| Crystal | Symmetry | Case | Method | Remark | Result |
|---|---|---|---|---|---|
| gas-phase dissociation Zn(OH)(iPr-amd) → Zn(OH) + iPr-amd | - | iPr-amd: N,N'-diisopropylacetamidinato | r²SCAN-D4//ωB97X-D3(BJ) | not checked against measurements | bond dissociation energy at 0 K 3.53 eV |
| amorphous InGaZnO4 (cooled at 3 K/ps) | - | O atom (bonded to 2 In, 1 Ga and 1 Zn; 3.27 Å from the defect) at an O vacancy holding one H (charge +1; as H on metal; the missing O was bonded to 1 In, 1 Ga and 1 Zn; nearest metals In at 1.7 Å, Ga at 2.1 Å, Zn at 2.2 Å, Zn at 2.8 Å and Ga at 3.0 Å) | LAK on r²SCAN geometries | such values missed their lab check; a learned potential made the glass | quadrupole coupling C_Q of ¹⁷O -2.89 MHz |
| a-SiO2 with an OH site density of 4.1 sites/nm² | - | reaction O-H* + Mo(C6H6)2 → O-Mo(C6H6)(C6H6·H)* at a full inhibitor layer of (dimethylamino)trimethylsilane (bound by SiMe3(NMe2) + H* → SiC3H9* + C2H7N; 2.8 per nm²), 1.45 nm² supercell, gas pressure 10 Pa | transition-state theory on rev-vdW-DF2//r²SCAN+rVV10 | not checked against measurements; a spectator ligand has slipped on or left its metal; a structure isn't fully relaxed; one patch of a glass that a learned potential made; the slab has a lower form; with estimated vibrations | log10 of the forward rate per site in s⁻¹, ignoring the reverse reaction (250 °C) -28.6 |
| gas-phase reaction MoO2Br2 + Si(OH)2(OSiH3)2 → MoO2(OSi(OH)(OSiH3)2)Br + HBr | - | second reactant: a molecular model of a geminal silanol; surface modeled: silica | ωB97X-D3(BJ) | - | Mo-Br distance (reacting bond in the first reactant) 2.38 Å; Mo-Br Mayer bond order (reacting bond in the first reactant) 1.03; Hirshfeld charge on the Mo in the first reactant 0.83 e; H-O distance (reacting bond in the second reactant) 0.96 Å; H-O Mayer bond order (reacting bond in the second reactant) 0.93 |
| SiCl4 adsorbed on hydroxylated monoclinic HfO2(-111), with 2.3 terminal OH, 2.3 bridging OH and 2.3 H2O per nm² | - | undissociated, 0.76 molecules/nm² | r²SCAN+rVV10 | at best metastable, as a reacted form is lower in r2SCAN+rVV10; a bond of the surface opens | deformation energy of the surface 2.78 eV; deformation energy of the adsorbate 4.09 eV; interaction energy of the deformed adsorbate and surface -8.34 eV; nonlocal dispersion term of the adsorption energy -0.64 eV; zero-point energy change on adsorption 0.03 eV; highest harmonic wavenumber of the adsorbate 663 cm-1 |
| the gas-phase dissociative ionization e⁻ + Rh(hfac)(C2H4)2 → Rh(C2H4)2 + hfac⁺ (rearranged) + 2 e⁻ | - | hfac: hexafluoroacetylacetonato | r²SCAN-D4//ωB97X-D3(BJ) | not checked against measurements | thermochemical threshold energy at 0 K 14.34 eV |
| Al3Zr | I4/mmm | native Al interstitial, (Al-Al)_Al dumbbell interstitial, ~⟨001⟩ orientation, D0₂₃ lattice | RPBE + dilute-defect thermodynamics | not checked against measurements | effective (Arrhenius) formation energy at 300 °C (stoichiometric crystal) 2.20 eV; effective (Arrhenius) formation energy at 300 °C (0.2 at.% excess Al) 1.74 eV; effective (Arrhenius) formation energy at 300 °C (0.2 at.% excess Zr) 2.56 eV |
| antiparallel bilayer of PtSe2 on HfS2 in AbC CbA stacking | - | stacking written from the bottom layer up, anion sites capitalized, lattice mismatch fully accommodated by strain | optB86b-vdW | not checked against measurements; sensitive to the choice of valence shells | energy relative to AbC AcB stacking 74.65 meV per unit cell; interlayer spacing between the facing atomic planes 3.589 Å |
| otherwise H-saturated Si(110) | - | reaction SiH3CH3(g) → SiH2CH3* + H* (dissociative adsorption; SiH2CH3 goes to the Ge atom and H to the Si atom) at two bonded surface atoms (bare Si and bare Ge), 1.25 nm² simulation cell | HSE06-D3(BJ)//r²SCAN+rVV10 | not checked against measurements | adsorption energy before reaction (negative if bound) -0.63 eV; reaction energy (from the separated reactants to the product) -2.23 eV |
| cleavage of hydrogen from surface-bound CH3NH, with CH2NH and H both staying adsorbed, on Al3Ti(110) terminated by aluminum | - | - | RPBE//rev-vdW-DF2 | - | activation barrier from the adsorbed reactant 1.73 eV |
| the reaction cyclo[CCH(O)CH2CH2CCHCH2CH2]* + O* → cyclo[CCH(O)CH2CH2CCHCH2CH]* + OH* on Ir(111) | - | - | rev-vdW-DF2 | this method missed its lab check | activation barrier from the separately adsorbed reactants 0.94 eV |
| amorphous In-Ga-Zn oxide (In:Ga:Zn = 4:2:3) | - | Zn atom (bonded to 4 O; 3.49 Å from the defect) at interstitial H (charge +1; as a hydroxyl; nearest metals Zn at 2.5 Å, Zn at 2.5 Å, In at 2.5 Å, Ga at 2.8 Å and Ga at 2.8 Å) | LAK on r²SCAN geometries | such values missed their lab check; a learned potential made the glass | quadrupole coupling C_Q of ⁶⁷Zn 23.5 MHz |
| reaction Mo(PhEt)2* → Mo(cyclo[C(CHCH3)CHCHCHCHCH])(PhEt)* + H* on Mo(110) precovered with 4.6 H per nm² | - | 1.75 nm² cell, PhEt: ethylbenzene | r²SCAN+rVV10//rev-vdW-DF2 | the same calculation in rev-vdW-DF2 missed its lab check on clean surfaces' barriers; any barrier to entering the layer is left out | energy of the transition state relative to the gas-phase reactant -2.02 eV |
| *WHCl5 + *H → *WCl5 + *H2 on W(110) | - | - | r²SCAN+rVV10//rev-vdW-DF2 | this method puts whole depositions too far uphill; a pose with a barely broken bond is lower | reaction energy (each species adsorbed separately) -0.06 eV |
| a-InGaZnO (In:Ga:Zn = 2:2:1) | - | O atom (bonded to 2 In, 1 Ga and 1 Zn; to 2 In and 1 Ga without the defect; 3.89 Å from the defect) at interstitial H (charge +1; as a hydroxyl; nearest metals Zn at 2.4 Å, Zn at 2.4 Å, In at 2.7 Å, In at 3.4 Å and Ga at 3.5 Å) | DFT-r2SCAN | such values missed their lab check; a learned potential made the glass | quadrupole coupling C_Q of ¹⁷O 3.78 MHz; field-gradient asymmetry η 0.68 |
| pristine (100) surface of TiN | - | reaction [C2H3O2]* + MoF6 → F* + [C2H3O2]MoF5* at a full inhibitor layer of acetic acid (bound by AcOH → C2H3O2* + ½ H2; 5.6 per nm²), less one molecule per cell,, 1.78 nm² periodic slab model | optB88-vdW//r²SCAN+rVV10 | not checked against measurements; other bonds change too | reaction energy (from the separated reactants to the adsorbed products) -1.72 eV |